HSE06 on r²SCAN geometries gives an O atom (bonded to 1 In, 1 Ga and 1 Zn; 3.32 Å from the defect) at an O vacancy holding one H (charge -1; as H on metal; the missing O was bonded to 2 Ga and 1 Zn; nearest metals Ga at 1.8 Å, Ga at 1.9 Å, Zn at 2.4 Å, Zn at 3.1 Å and Zn at 3.3 Å) in amorphous InGaZnO4 of low density (5.24 g/cm³) (remark: such values missed their lab check; a learned potential made the glass; metals trap two of the electrons, and in HSE06 such forms are almost never as stable as charge +1) a quadrupole coupling C_Q of ¹⁷O of 5.62 MHz.